{"compound": "dissociative electron attachment to gas-phase Si(NSi2H6) giving Si⁻ + NSi2H6", "method": "ωB97M-V//ωB97X-D3(BJ)", "remark": "not checked against measurements", "thermochemical threshold energy at 0 K [eV]": 3.25}
{"compound": "gas-phase dissociative electron attachment e⁻ + InCp → In + Cp⁻", "method": "ωB97M-V//ωB97X-D3(BJ)", "remark": "not checked against measurements", "thermochemical threshold energy at 0 K [eV]": 1.38}